Calculated properties

r2SCAN run on Mg/W co-substituted Pca2₁ HfO₂ (Mg on 6.25% of cation sites, W on 6.25% of cation sites), fully relaxed at zero stress, one Hf₂₈Mg₂W₂O₆₄ special quasirandom structure, uniform switching path that exchanges the polar and spacer layers (remark: not checked against measurements) finished: ferroelectric switching barrier = 41.8 meV per formula unit, energy offset of the reversed-polarization state from the starting state, without dopant migration = 4.3 meV per formula unit, switched charge density along c divided by two (Ps) = 51.0 μC cm⁻²
HSE06 on r2SCAN+rVV10 geometries run on cation–anion codoped Pca2₁ ZrO₂ (La on 6.25% of cation sites, F on 3.12% of anion sites), no applied stress, one quasirandom Zr₃₀La₂O₆₂F₂ supercell, single-domain homogeneous reversal, Pbcm-mediated, O crossing from one side of the cation planes to the other (remark: not checked against measurements) finished: ferroelectric switching barrier = 163.5 meV per formula unit
r2SCAN+rVV10 run on magnesium- and hafnium-codoped wurtzite AlN, with 16.7% and 16.7% of cation sites occupied, respectively, (0001) layer under equibiaxial strain of -3%, one Al₃₂Mg₈Hf₈N₄₈ special quasi-random cell, domain-wall-free polarity inversion through the h-BN-like layered structure (remark: not checked against measurements) finished: ferroelectric switching barrier = 484.6 meV per formula unit, energy offset of the reversed-polarization state from the starting state, without dopant migration = -5.8 meV per formula unit, switched charge density along c divided by two (Ps) = 134.1 μC cm⁻²
r2SCAN+rVV10 run on magnesium- and zirconium-codoped wurtzite Al₀.₇₅Sc₀.₂₅N, with 8.33% and 8.33% of cation sites occupied, respectively, stress-free, single Al₂₈Sc₁₂Zr₄Mg₄N₄₈ special quasirandom structure, collective polarization reversal through the hexagonal-BN-like intermediate (remark: not checked against measurements) finished: ferroelectric switching barrier = 54.5 meV per formula unit, energy offset of the reversed-polarization state from the starting state, without dopant migration = 5.0 meV per formula unit, switched charge density along c divided by two (Ps) = 103.9 μC cm⁻²
LDA run on polar Pca2₁ phase of Hf₀.₅Zr₀.₅O₂ with 6.25 cat.% Al and compensating vacancies on 1.56% of O sites, ε = +1% (biaxial), (001) film, Hf₁₅Zr₁₅Al₂O₆₃ SQS supercell, uniform P reversal along the tetragonal-mediated path (remark: not checked against measurements; the tetragonal structure is distorted) finished: ferroelectric switching barrier = 46.3 meV per formula unit, energy offset of the reversed-polarization state from the starting state, without dopant migration = 35.1 meV per formula unit, switched charge density along c divided by two (Ps) = 44.2 μC cm⁻²
r2SCAN+rVV10 run on O-deficient orthorhombic Pca2_1 Hf₀.₅Zr₀.₅O₂ with uncompensated vacancies on 3.12% of the O sites, ε = +2% (biaxial), (111) film, Hf₁₆Zr₁₆O₆₂ SQS supercell, uniform P reversal along the tetragonal-mediated path (remark: not checked against measurements; the tetragonal structure is distorted) finished: ferroelectric switching barrier = 53.9 meV per formula unit, energy offset of the reversed-polarization state from the starting state, without dopant migration = -3.4 meV per formula unit, switched charge density along c divided by two (Ps) = 50.2 μC cm⁻², out-of-plane spontaneous polarization = 28.7 μC cm⁻²
HSE06 on r2SCAN+rVV10 geometries run on cation–anion codoped Pca2₁ ZrO₂ (Gd on 12.5% of cation sites, F on 6.25% of anion sites), unstressed, one Zr₂₈Gd₄O₆₀F₄ SQS, +P to −P along the lowest unconstrained path located, 32 f.u. switched (remark: not checked against measurements) finished: ferroelectric switching barrier = 39.9 meV per formula unit
LDA run on polar Pca2₁ phase of HfO₂ with 12.5 cat.% Gd and compensating vacancies on 3.12% of O sites, film orientation (111), biaxial strain 0%, one Hf₂₈Gd₄O₆₂ SQS, switching path: uniform, polar ↔ spacer layer swap (remark: not checked against measurements; includes an atom's hop to another site) finished: ferroelectric switching barrier = 45.9 meV per formula unit, energy offset of the reversed-polarization state from the starting state, without dopant migration = 37.2 meV per formula unit, switched charge density along c divided by two (Ps) = 44.5 μC cm⁻²